Calculations on Ge_Al⁰ in Ca₃AuAl₃Ge₂ (calcium gold aluminum germanide) (space group P31m, No. 157) (27-atom supercell) with LDA yield a density of states within about 0.4 eV of the Fermi level of 0.246 states/eV per atom.
With GGA-PBEsol, we obtain for As_Zr⁰ in HfZrTi₂As₂ (hafnium zirconium titanium arsenide) (space group I4mm, No. 107) (30-atom supercell) a density of states within about 0.4 eV of the Fermi level of 0.603 states/eV per atom.
With GGA-PBEsol, we obtain for ZrFe₃B₂ (zirconium iron boride) (space group P6/mmm, No. 191) a density of states within about 0.4 eV of the Fermi level of 0.835 states/eV per atom, a spin polarisation near the Fermi level of -37.42 % and a largest spin moment on one atom of 0.904 μB.
With TM, we obtain for Cl_Se in K₂Sc₂Bi₂Se (potassium scandium bismuth selenide) (space group I4/mmm, No. 139) (sublattice concentration 1/5) a density of states within about 0.4 eV of the Fermi level of 0.300 states/eV per atom.
Calculations on the Ag-Al compound Ag₆Al₅ (space group Cm, No. 8) with HSE yield a density of states within about 0.4 eV of the Fermi level of 0.272 states/eV per atom.
With r²SCAN, we obtain for Hᵢ⁰ in NbWMo₂Se₈ (niobium tungsten molybdenum selenide) (space group Cm, No. 8) (24-atom supercell) a density of states within about 0.4 eV of the Fermi level of 0.328 states/eV per atom.
Calculations on Mo substituting for Ta (site 3 of 3) in VTaC2 (space group P3) (1 in 9) with HSE12s+SOC yield a density of states within about 0.4 eV of the Fermi level of 0.348 states/eV per atom.
Calculations on niobium phosphide (space group P2₁/m, No. 11) with r²SCAN yield a density of states within about 0.4 eV of the Fermi level of 0.490 states/eV per atom.
Calculations on V_Sn⁰ in Zr-Ru-Sn compound ZrRu₂Sn (space group Fm-3m, No. 225) (32-atom supercell) with vdW-DF3-opt2 yield a density of states within about 0.4 eV of the Fermi level of 0.639 states/eV per atom.
Calculations on Cd_Sn (9-fold site) in Ba-In-Sn compound Ba₃In₂Sn₃ (space group Cmcm, No. 63) (with 16.7% cadmium) with LDA yield a density of states within about 0.4 eV of the Fermi level of 0.472 states/eV per atom.
Calculations on Ni_V in VTaO₄ (vanadium tantalum oxide) (space group I-4m2, No. 119) (sublattice concentration 1/5) with HSE yield a density of states within about 0.4 eV of the Fermi level of 0.081 states/eV per atom, a spin polarisation near the Fermi level of 100 %, a net spin moment of the cell of 9 μB and a largest spin moment on one atom of 1.746 μB.
With LDA, we obtain for Ba₂Nb₅O₉ (barium niobium oxide) (space group P4/mmm, No. 123) a density of states within about 0.4 eV of the Fermi level of 0.203 states/eV per atom.
With r2SCAN-L, we obtain for V_Ga⁰ in Sr-Ga-Sn compound Sr₅Ga₂Sn (space group Fmmm, No. 69) (32-atom supercell) a density of states within about 0.4 eV of the Fermi level of 0.784 states/eV per atom.
Calculations on As substituting for Al in NiAl2O4 (space group Fd-3m) (25% As) with GGA-PBEsol yield a density of states within about 0.4 eV of the Fermi level of 0.467 states/eV per atom, a spin polarisation near the Fermi level of -76.32 %, a net spin moment of the cell of 3.755 μB and a largest spin moment on one atom of 1.391 μB.
Calculations on Hf₃Pt₄Si₄ (hafnium platinum silicide) (space group C2/m, No. 12) with r2SCAN+D3(BJ)+SOC yield a density of states within about 0.4 eV of the Fermi level of 0.286 states/eV per atom.
With SOGGA, we obtain for the Pt-Au-Cu compound Pt₂Au₁₉Cu₁₄ (space group R-3, No. 148) (pair in the far arrangement) a density of states within about 0.4 eV of the Fermi level of 0.322 states/eV per atom.
With HSE, we obtain for a neutral Sc vacancy (next to 1 As, 3 Bi and 2 P) in Sc4PAsBi2 (space group P2/m) (32-atom cell) a density of states within about 0.4 eV of the Fermi level of 0.235 states/eV per atom.
Calculations on Ni_Co (site 1 of 3) in Co-Pd compound Co₆Pd (space group R-3m, No. 166) (with 4.17% nickel) with r²SCAN yield a density of states within about 0.4 eV of the Fermi level of 0.848 states/eV per atom, a spin polarisation near the Fermi level of -66.38 %, a net spin moment of the cell of 44.58 μB and a largest spin moment on one atom of 2.015 μB.
Calculations on Mn₃Ge₂ (manganese germanide) (space group R-3m, No. 166) with r²SCAN yield a density of states within about 0.4 eV of the Fermi level of 0.585 states/eV per atom, a spin polarisation near the Fermi level of -37.20 % and a largest spin moment on one atom of 2.811 μB.
With r²SCAN, we obtain for Ag₂CuSbS₄ (space group I-42m, No. 121) (remark: doubtful: the average over energy may be far from the value at the Fermi level itself, and can even change the other way) a density of states within about 0.4 eV of the Fermi level of 0.179 states/eV per atom.
With HSE12s, we obtain for Au_In⁰ (site 2 of 2) in Au-Ag-In compound Au₁₂AgIn₃ (space group Amm2, No. 38) (32-atom supercell) a density of states within about 0.4 eV of the Fermi level of 0.249 states/eV per atom.
With HSEsol, we obtain for the Pd-Au-In compound PdAu₅In₂ (space group Pbam, No. 55) a density of states within about 0.4 eV of the Fermi level of 0.300 states/eV per atom.
With GGA-PBEsol, we obtain for Zr₂Nb₂Ta₄Si₃Ge (space group I4mm, No. 107) a density of states within about 0.4 eV of the Fermi level of 0.460 states/eV per atom and an energy of mixing from ZrNbTa2Ge2 and ZrNbTa2Si2 in the P4mm structure of -3.502 meV/atom.
Calculations on Bi_Se (site 3 of 4) in Ta₃RuSe₈ (tantalum ruthenium selenide) (space group Cm, No. 8) (sublattice concentration 1/16) with r²SCAN (remark: doubtful: the cells may differ in a second way, such as a distortion that only some of them made, so their differences needn't come from the stated change) yield a density of states within about 0.4 eV of the Fermi level of 0.353 states/eV per atom.
Calculations on Mg_Al (site 6 of 6) in Ga₂Al₆N₇P (space group P3m1, No. 156) (sublattice concentration 1/18) with HSE yield a density of states within about 0.4 eV of the Fermi level of 0.019 states/eV per atom.
With GGA-PBEsol, we obtain for Zr_Ti (site 1 of 3) in Ti₄Ni₂P₃ (titanium nickel phosphide) (space group Amm2, No. 38) (sublattice concentration 1/16) a density of states within about 0.4 eV of the Fermi level of 0.566 states/eV per atom.
With HSE, we obtain for Co_Rh in Ti-Rh-Al compound TiRh₂Al₈ (space group Immm, No. 71) (sublattice concentration 1/6) a density of states within about 0.4 eV of the Fermi level of 0.263 states/eV per atom.
With r2SCAN+D3(BJ), we obtain for the Cu-Zn compound Cu₇Zn (space group Fm-3m, No. 225) a density of states within about 0.4 eV of the Fermi level of 0.273 states/eV per atom.
Calculations on the Nb-W compound NbW₃ (space group Immm, No. 71) with GGA-PBEsol (remark: doubtful: the average over energy may be far from the value at the Fermi level itself, and can even change the other way) yield a density of states within about 0.4 eV of the Fermi level of 0.420 states/eV per atom.
With GGA-PBEsol, we obtain for V_In⁰ in InAlPSb (space group P3m1, No. 156) (36-atom supercell) a density of states within about 0.4 eV of the Fermi level of 0.187 states/eV per atom.
With HSE, we obtain for Mg substituting for Si in orthorhombic PtSi (space group Pnma) (1 in 16) a density of states within about 0.4 eV of the Fermi level of 0.183 states/eV per atom.
Calculations on Ptᵢ⁰ in Hf-Pt-Al compound Hf₂PtAl₂ (space group P4/mbm, No. 127) (40-atom supercell) with LAK yield a density of states within about 0.4 eV of the Fermi level of 0.282 states/eV per atom.